monoclinic Cu$_2$GaTe$_2$Se (No. 9) by r²SCAN+rVV10 -> Bader volume averaged over Cu sites 15.9 Å3, Bader volume averaged over Ga sites 16.7 Å3, Bader volume averaged over Te sites 34.1 Å3, Bader volume averaged over Se sites 28.8 Å3
tetragonal Ta$_2$MnRh (No. 123) by r2SCAN -> tantalum electric field gradient (V$_{zz}$) 3.10 ×10²¹ V/m², EFG asymmetry parameter η at the Ta site 0.00, modulus of the tantalum nuclear quadrupole coupling e²Qq/h 238 MHz, highest Ta NQR frequency 50.9 MHz, manganese electric field gradient (V$_{zz}$) -1.77 ×10²¹ V/m², EFG asymmetry parameter η at the Mn site 0.00
YBi2O4Br (P4/mmm) by r2SCAN -> ab-plane hole mass 1.0 m0, hole mass parallel to the c-axis 0.89 m0
monoclinic TaNb$_2$W (No. 10) by r2SCAN -> interband ε$_2$ at 0.5 eV 73, interband ε$_2$ at 0.75 eV 29, interband ε$_2$ at 1 eV 14, interband ε$_2$ at 1.25 eV 12, interband ε$_2$ at 1.5 eV 15, interband ε$_2$ at 2 eV 20
monoclinic YbYAgS$_3$ (No. 12) by r2SCAN -> V/N 21.6 Å3/atom
rhombohedral ZrTa(PO$_4$)$_3$ (No. 161) by r2SCAN -> cohesive energy E$_c$ including the spin-orbit interaction 6.22 eV/atom
monoclinic Ba$_3$SbP (No. 14) by r²SCAN+rVV10 shifted to the HSE06 gap -> calculated absorption onset relative to the band gap 0.15 eV, direct absorption edge (α = 10 μm⁻¹) 1.82 eV, coefficient of direct absorption for 589 nm light 28 per μm, photovoltaic efficiency limit of a 0.5 μm film from direct optical transitions 28.5 %
cubic Nb$_2$CrFe (No. 225) by r2SCAN -> d(log moment)/d(log volume) 4.49, B 198 GPa
rhombohedral KTl$_2$In$_3$F$_{12}$ (No. 166) by r2SCAN -> ab-plane hole mass 15 m0, hole mass parallel to the c-axis 48 m0
orthorhombic BaPd$_2$Au$_{10}$ (No. 69) by r2SCAN -> V/N 19.2 Å3/atom
MgRhPt (Imma) by r2SCAN -> real part of the dielectric function at 633 nm -13, imaginary part of the dielectric constant at a wavelength of 633 nm 21
orthorhombic YMoO$_3$ (No. 62) by HSE06 -> calculated electronic band gap 2.86 eV
PbFeGe3O7(OH)2·H2O (P21/m) by r²SCAN+U -> 6s orbital population per Pb atom (occupied states) 1.9, mean energy of the filled lead 6s states measured from the valence band edge -6.44 eV, 6p orbital population per Pb atom (occupied states) 0.8, mean energy of the filled lead 6p states measured from the valence band edge -4.54 eV, 3d orbital population per Fe atom (occupied states) 6.2, mean energy of the filled iron 3d states measured from the valence band edge -3.03 eV
LaCo2GeP (I4mm) by r2SCAN -> average interband ε₂ between 800 and 2500 nm 22
tetragonal Ti$_2$MnFe (No. 123) by r2SCAN -> 3d orbital population per Ti atom (occupied states) 2.9, occupied Ti 3d band center relative to the Fermi level -1.85 eV, 3d orbital population per Mn atom (occupied states) 5.8, occupied Mn 3d band center relative to the Fermi level -2.10 eV, 3d orbital population per Fe atom (occupied states) 6.9, occupied Fe 3d band center relative to the Fermi level -1.95 eV
orthorhombic Ti$_3$Rh$_5$ (No. 55) by r2SCAN -> lightness in the CIE L*a*b* color space 80, a* value 1, CIELAB yellow-blue coordinate b* -2, C*$_{ab}$ 2
tetragonal Sc$_2$FePtC (No. 123) by r2SCAN -> scandium electric field gradient (V$_{zz}$) -7.59 ×10²¹ V/m², EFG asymmetry parameter η at the Sc site 0.15, modulus of the scandium nuclear quadrupole coupling e²Qq/h 40.4 MHz, highest Sc NQR frequency 8.64 MHz, iron electric field gradient (V$_{zz}$) -10.5 ×10²¹ V/m², EFG asymmetry parameter η at the Fe site 0.00
ScTi2InC (P4/mmm) by r2SCAN -> abs. cross section per particle volume (small sphere in water, 400–700 nm) 11 μm²/μm³, abs. cross section per particle volume (small sphere in water, 700–1350 nm) 4.0 μm²/μm³
Fe2Ni3Rh (Cmmm) by r2SCAN -> abs. cross section per particle volume (small sphere in water, 400–700 nm) 10 μm²/μm³, abs. cross section per particle volume (small sphere in water, 700–1350 nm) 3.9 μm²/μm³
monoclinic YCoW$_2$O$_8$ (No. 3) by r²SCAN+U -> m*$_h$ (4° off [101]) 18 m0, effective mass of holes in the b direction 20 m0
Rb4Hg3Cl10 (I4/mmm) by HSE06 -> calculated minimum direct band gap 2.66 eV, calculated band gap including spin-orbit coupling 1.01 eV, calculated E$_g$^dir (with SOC) 2.61 eV
green phase BaGd$_2$CuO$_5$ by r²SCAN+U -> average partial charge on barium by Bader partitioning 1.55 e, average partial charge on gadolinium by Bader partitioning 2.10 e, average partial charge on copper by Bader partitioning 1.07 e, average partial charge on oxygen by Bader partitioning -1.36 e
orthorhombic RaSr$_3$Pb$_2$ (No. 26) by r2SCAN -> E_above_hull 11 meV per atom, E$_{coh}$ per atom 2.78 eV/atom, theoretical density 5.96 g cm⁻³, formation energy per atom including spin-orbit coupling -0.715 eV/atom
orthorhombic SmIrIn$_2$ (No. 63) by r2SCAN -> elastic stiffness constant C$_{44}$ 46.6 GPa, elastic stiffness constant C$_{55}$ 72.2 GPa, elastic stiffness constant C$_{66}$ 23.1 GPa